DFT results

MgLa2GeO6 (R-3), +1% uniaxial strain along [11-20] by r2SCAN (remark: doubtful: the cells may differ in a second way, such as a distortion that only some of them made, so their differences needn't come from the stated change) => static relative permittivity 25
magnesium tin nitride (I-42d), +1% uniaxial strain along [100] by PBEsol on HSE06 bands with spin–orbit coupling => directionally averaged electron mobility at 300 K 1033 cm² V⁻¹ s⁻¹, μ_n (∥ stress, 300 K) 1039 cm² V⁻¹ s⁻¹, mean electron mobility transverse to the applied stress at 300 K 1029 cm² V⁻¹ s⁻¹
Pd5Sn7 (I4mm), -4.5% uniaxial strain along [100] by optB88-vdW => mean density of states in a window of roughly ±0.4 eV centred on E_F 0.379 states/eV per atom
VWCN (Pmn2_1) by LDA => mean density of states in a window of roughly ±0.2 eV centred on E_F 0.156 states/eV per atom